ScHf₄Zr₃N₈ [R-3m, #166] | r2SCAN meta-GGA | resistivity times mean free path along worst axis 9.36 ×10⁻¹⁶ Ω m²
Nb₃Be₃Ga₂ [Cmcm, #63] | r2SCAN meta-GGA | resistivity times mean free path along worst axis 33.0 ×10⁻¹⁶ Ω m²
Ba₅Ag₂N₂ [C2/m, #12] | r²SCAN+rVV10 | resistivity times mean free path along worst axis 104 ×10⁻¹⁶ Ω m²
V3Co5 [Cmmm] | r2SCAN meta-GGA | resistivity times mean free path along worst axis 17.0 ×10⁻¹⁶ Ω m² | spin polarisation of current 18 %
HfZrFeSi₂ [C2/m, #12] | r2SCAN meta-GGA | resistivity times mean free path along worst axis 39.2 ×10⁻¹⁶ Ω m²
ZrNi₆Sn [P4/mmm, #123] | r2SCAN meta-GGA | resistivity times mean free path along worst axis 31.8 ×10⁻¹⁶ Ω m²
KAg₂MoBr₈ [P-1, #2] | r²SCAN+U+rVV10 | resistivity times mean free path along worst axis 129 ×10⁻¹⁶ Ω m² | spin polarisation of current 17 %
Sc₅Rh₄Cu [P4/mmm, #123] | r2SCAN meta-GGA | resistivity times mean free path along worst axis 16.3 ×10⁻¹⁶ Ω m²
Y₃Rh₂Ge₂ [Pbcm, #57] | r2SCAN meta-GGA | resistivity times mean free path along worst axis 44.1 ×10⁻¹⁶ Ω m²
Mg₃Ni₂Cu [Cmmm, #65] | r2SCAN meta-GGA | resistivity times mean free path along worst axis 12.8 ×10⁻¹⁶ Ω m²
Hf₂ZrNiCu₂Ga₃ [Amm2, #38] | r2SCAN meta-GGA | resistivity times mean free path along worst axis 49.1 ×10⁻¹⁶ Ω m²
BaZn₃ [P6₃/mmc, #194] | r2SCAN meta-GGA | resistivity times mean free path along worst axis 67.1 ×10⁻¹⁶ Ω m²
Fe₂Se [Cmcm, #63] | r²SCAN+rVV10 | resistivity times mean free path along worst axis 720 ×10⁻¹⁶ Ω m²
CaIn₆Ga [P4/mmm, #123] | r2SCAN meta-GGA | resistivity times mean free path along worst axis 12.4 ×10⁻¹⁶ Ω m²
Ba₃GaGe₃ [Imm2, #44] | r2SCAN meta-GGA | resistivity times mean free path along worst axis 296 ×10⁻¹⁶ Ω m²
V₄Mn₃Fe [Pmmm, #47] | r2SCAN meta-GGA | resistivity times mean free path along worst axis 12.3 ×10⁻¹⁶ Ω m² | spin polarisation of current 71 %
SrAg₂Sb₂ [P4/nmm, #129] | r²SCAN+rVV10 | resistivity times mean free path along worst axis 148 ×10⁻¹⁶ Ω m²
Fe₂Pd₉Cu [P4/mmm, #123] | r2SCAN meta-GGA | resistivity times mean free path along worst axis 12.7 ×10⁻¹⁶ Ω m² | spin polarisation of current 45 %
YNi₂Si₂ [P4/nmm, #129] | r2SCAN meta-GGA | resistivity times mean free path along worst axis 17.0 ×10⁻¹⁶ Ω m²
Hf₂CuN [Cmcm, #63] | r2SCAN meta-GGA | resistivity times mean free path along worst axis 37.0 ×10⁻¹⁶ Ω m²
CaY₂Mg [P4mm, #99] | r2SCAN meta-GGA | resistivity times mean free path along worst axis 29.7 ×10⁻¹⁶ Ω m² | spin polarisation of current 0.0 %
Rh [P6₃/mmc, #194] | r2SCAN meta-GGA | resistivity times mean free path along worst axis 4.20 ×10⁻¹⁶ Ω m²
La₆RhZn₂ [P-62m, #189] | r2SCAN meta-GGA | resistivity times mean free path along worst axis 36.7 ×10⁻¹⁶ Ω m² | spin polarisation of current 6 %
Zr₃GeN₂ [P6₃/mmc, #194] | r2SCAN meta-GGA | resistivity times mean free path along worst axis 19.7 ×10⁻¹⁶ Ω m²
PaPd₆Cu [P4/mmm, #123] | r2SCAN meta-GGA | resistivity times mean free path along worst axis 25.9 ×10⁻¹⁶ Ω m²
LaIrGe [I41md] | r2SCAN meta-GGA | resistivity times mean free path along worst axis 44.4 ×10⁻¹⁶ Ω m²
HfFe₄Ni₁₅ [P4/mmm, #123] | r2SCAN meta-GGA | resistivity times mean free path along worst axis 32.9 ×10⁻¹⁶ Ω m² | spin polarisation of current 58 %
La₂RhIrAs₂O₂ [P-4m2, #115] | r2SCAN meta-GGA | resistivity times mean free path along worst axis 661 ×10⁻¹⁶ Ω m²
TaNbIn [I4mm] | r2SCAN meta-GGA | resistivity times mean free path along worst axis 44.7 ×10⁻¹⁶ Ω m²
Pd4Te3Se2 [C2/m] | r2SCAN meta-GGA | resistivity times mean free path along worst axis 35.3 ×10⁻¹⁶ Ω m²
PtSb₂ [Pnnm, #58] | r2SCAN meta-GGA | resistivity times mean free path along worst axis 56.5 ×10⁻¹⁶ Ω m²
LaRhAl₃ [I4mm, #107] | r2SCAN meta-GGA | resistivity times mean free path along worst axis 20.9 ×10⁻¹⁶ Ω m²